DFT results

r2SCAN predicts that Rb7PaTa6O21 [R3] has a crystallographic density D$_{x}$ of 7.77 g/cm3, a formation energy with respect to competing phases of 25 meV/atom and a cohesion energy of 6.30 eV per atom.
r2SCAN gives Tl$_{4}$BaV$_{2}$O$_{8}$ [P4$_{2}$/mnm] a crystallographic density D$_{x}$ of 6.67 g/cm3, a formation energy with respect to competing phases of 39 meV/atom and a cohesion energy of 4.89 eV per atom.
PBE gives NaGa$_{2}$Ge$_{2}$ [I4/mmm] a crystallographic density D$_{x}$ of 4.66 g/cm3, a formation energy with respect to competing phases of 34 meV/atom, a cohesion energy of 2.83 eV per atom and a density of states at the Fermi level of 0.30 per eV per atom.
r²SCAN+rVV10 gives ZnC$_{4}$O$_{4}$ [I$\bar{4}$] a crystallographic density D$_{x}$ of 2.98 g/cm3, a formation energy with respect to competing phases of 393 meV/atom and a cohesion energy of 5.62 eV per atom.
r2SCAN predicts that CaCuSn [P6$_{3}$/mmc] has a crystallographic density D$_{x}$ of 5.46 g/cm3, a formation energy with respect to competing phases of 57 meV/atom, a cohesion energy of 3.52 eV per atom and a density of states at the Fermi level of 0.49 per eV per atom.
r2SCAN gives SrAcTl$_{2}$ [Amm2] a crystallographic density D$_{x}$ of 8.26 g/cm3, a cohesion energy of 2.87 eV per atom and a density of states at the Fermi level of 0.67 per eV per atom.
r2SCAN gives RbKO [Pnma] a crystallographic density D$_{x}$ of 3.66 g/cm3, a formation energy with respect to competing phases of 7 meV/atom and a cohesion energy of 2.59 eV per atom.
r2SCAN gives NaLiPb$_{2}$Te$_{3}$ [R3m] a crystallographic density D$_{x}$ of 5.99 g/cm3 and a cohesion energy of 2.90 eV per atom.
r2SCAN predicts that CaCd2P2 [P-3m1] has a crystallographic density D$_{x}$ of 4.84 g/cm3, a formation energy with respect to competing phases of -102 meV/atom and a cohesion energy of 2.92 eV per atom. In experiments on it, the density is 4.87 g/cm³ (CaAl2Si2 type, X-ray density, X-ray diffraction).
r2SCAN predicts that Lu$_{2}$Y$_{3}$Si$_{3}$ [P6$_{3}$/mcm] has a crystallographic density D$_{x}$ of 6.15 g/cm3, a formation energy with respect to competing phases of -5 meV/atom, a cohesion energy of 5.16 eV per atom and a density of states at the Fermi level of 0.50 per eV per atom.
r2SCAN predicts that YBiNb$_{2}$O$_{8}$ [C2] has a crystallographic density D$_{x}$ of 6.63 g/cm3, a formation energy with respect to competing phases of 13 meV/atom and a cohesion energy of 6.37 eV per atom.
r2SCAN predicts that KNaO [P4/nmm] has a crystallographic density D$_{x}$ of 2.67 g/cm3, a formation energy with respect to competing phases of 2 meV/atom and a cohesion energy of 2.85 eV per atom.
r²SCAN+D4 gives trigonal Te [P3$_{1}$21] a crystallographic density D$_{x}$ of 6.60 g/cm3 and a density of states at the Fermi level of 0.459 per eV per atom. Measurements on it find a density of 6.24 g/cm³ (hexagonal-rhombohedral, metallic).
r²SCAN+rVV10 predicts that In$_{3}$Se$_{3}$Br [P3m1] has a crystallographic density D$_{x}$ of 5.16 g/cm3, a formation energy with respect to competing phases of 28 meV/atom and a cohesion energy of 3.21 eV per atom.
PBEsol gives BaAgSn$_{3}$ [I4mm] a crystallographic density D$_{x}$ of 7.13 g/cm3 and a density of states at the Fermi level of 0.26 per eV per atom.
r2SCAN predicts that ZrAuIn [F-43m] has a crystallographic density D$_{x}$ of 9.89 g/cm3, a formation energy with respect to competing phases of -76 meV/atom and a cohesion energy of 4.45 eV per atom.